DFT results

Within DFT-r2SCAN, ordered LaPt₂In₀.₅Ga₁.₅ (P-4m2) is found to have a ρλ figure of merit along the worst transport axis of 28.8 ×10⁻¹⁶ Ω m².
Ca₆NiAg₂ (P2₁/c) was studied in DFT-r2SCAN, where its ρλ figure of merit along the worst transport axis equals 44.0 ×10⁻¹⁶ Ω m².
La3AcRu (C2/m) was studied in DFT-r2SCAN, where its ρλ figure of merit along the worst transport axis equals 27.6 ×10⁻¹⁶ Ω m².
Within DFT-r2SCAN, Ag₄Zn₁₅Al (P4/mmm) is found to have a ρλ figure of merit along the worst transport axis of 12.3 ×10⁻¹⁶ Ω m².
Within DFT-r2SCAN, Zr₆RuIr (I4/mmm) is found to have a ρλ figure of merit along the worst transport axis of 26.9 ×10⁻¹⁶ Ω m².
Mg₂Ag₇ZnSb₂ (Cmmm) was studied in DFT-r2SCAN, where its ρλ figure of merit along the worst transport axis equals 19.4 ×10⁻¹⁶ Ω m².
La10Ge3Te3 (P-62m) was studied in DFT-r2SCAN, where its ρλ figure of merit along the worst transport axis equals 52.5 ×10⁻¹⁶ Ω m² and its transport spin polarization Pt equals 54 %.
SrMg₂PtZn (I4mm) was studied in DFT-r2SCAN, where its ρλ figure of merit along the worst transport axis equals 16.3 ×10⁻¹⁶ Ω m².
Within DFT-r2SCAN, Ti₂NiSb (P2₁/m) is found to have a ρλ figure of merit along the worst transport axis of 30.4 ×10⁻¹⁶ Ω m².
Within DFT-r2SCAN, La₂Ni₄ZnP₃ (P-4m2) is found to have a ρλ figure of merit along the worst transport axis of 26.8 ×10⁻¹⁶ Ω m².
Within DFT-r2SCAN, Ca2LaScS4 (P2/m) is found to have a ρλ figure of merit along the worst transport axis of 25.4 ×10⁻¹⁶ Ω m².
Within r2SCAN+rVV10, Y₄AsTe₂Se (P2/m) is found to have a ρλ figure of merit along the worst transport axis of 39.6 ×10⁻¹⁶ Ω m².
YZr₂InN (P4/mmm) was studied in DFT-r2SCAN, where its ρλ figure of merit along the worst transport axis equals 17.1 ×10⁻¹⁶ Ω m².
Within DFT-r2SCAN, HfRhPdZn (I-4m2) is found to have a ρλ figure of merit along the worst transport axis of 43.0 ×10⁻¹⁶ Ω m².
Within DFT-r2SCAN, BaPdSn2Ge (I4mm) is found to have a ρλ figure of merit along the worst transport axis of 26.8 ×10⁻¹⁶ Ω m².
perovskite EuMnO₃ was studied in r2SCAN+U, where its ρλ figure of merit along the worst transport axis equals 28.0 ×10⁻¹⁶ Ω m² and its transport spin polarization Pt equals 100 %.